Crystal & Symmetry & System & Method & Remark & Result \\
\hline
Zn$_{4}$S$_{2}$SeTe & Pm & -0.8% uniaxial strain along [100] & DFT (r2SCAN) & - & a-axis length 6.485 angstrom; b lattice parameter 3.995 angstrom; c lattice constant 6.907 angstrom; density ρ 4.939 g/cm3; mean nearest-neighbour (NN) spacing 2.386 angstrom; minimum first-shell coordination distance d$_{min}$ of Te 2.574 angstrom \\
ZrTe & P-6m2 & +2.4% biaxial strain in the (10-10) plane, other dimensions held & DFT (LDA) & without LO-TO splitting & highest optical phonon frequency at Γ 196 cm^-1 \\
WAlO4 & Cmmm & +1% biaxial strain in the (001) plane & DFT-PBEsol & without LO-TO splitting & highest optical phonon frequency at Γ 844 cm^-1 \\
YAuSTe & R-3m & - & rVV10 & without LO-TO splitting & highest optical phonon frequency at Γ 270 cm^-1 \\
LaIr3Pt2 & P6/mmm & - & MACE-MPA-0 (machine-learned potential) & - & average volume per atom 18.6 Å³ per atom \\
CsRbK$_{2}$Cd$_{4}$As$_{4}$ & C2/m & +2.4% uniaxial strain along [001], other dimensions held & LC-ωPBE & - & theoretical E$_{g}$ 5.22 eV \\
TiCuIn & P63/mmc & - & SevenNet-l3i5 (machine-learned potential) & - & ΔE$_{f}$ -0.15 eV/atom \\
Cd$_{2}$Zn$_{3}$S$_{3}$Se$_{2}$ & Imm2 & +1% biaxial strain in the (010) plane & DFT (r2SCAN) & - & lowest optical phonon frequency at Γ (imaginary shown as negative) 42.90 cm^-1; ε$_{∞}$ (isotropic average) 5.906; long-wavelength refractive index n$_{∞}$ averaged over polarisation directions 2.430 \\
NaBrCl$_{2}$ & P6$_{3}$/mmc & - & DFT (LDA) & - & ΔE$_{f}$ -1.16 eV/atom \\
BaSr$_{2}$CdTe$_{4}$ & Cmmm & - & DFT-PBEsol & - & isotropic aggregate V$_{S}$ 1.764 km s⁻¹; Debye temperature from elastic constants 179.1 K \\
Pb2ClF5 & I4mm & - & SCAN0 & - & theoretical minimum direct band gap 5.117 eV \\
Ni$_{2}$AuGa & P4/mmm & -2.4% biaxial strain in the (001) plane & r2SCAN+rVV10 & - & average volume per atom 12.6 Å³ per atom \\
Hg$_{2}$Zn$_{3}$S$_{2}$Te$_{3}$ & Imm2 & - & hybrid DFT (HSE06) & - & ΔE$_{f}$ -0.51 eV/atom \\
scheelite-type CaWO$_{4}$ & - & +0.75% shear strain between [001] and [110] & DFT (r2SCAN) & - & strain-induced change in total energy 0.079 meV atom⁻¹; stress in shear 0.258 GPa \\
BeZn$_{3}$S$_{2}$Se$_{2}$ & Cmm2 & -1% biaxial strain in the (001) plane & DFT-PBEsol & - & average volume per atom 19.1 Å³ per atom \\
Ta4Pd5Pt & Cmmm & - & r2SCAN+SOC & - & ΔE$_{f}$ -0.40 eV/atom \\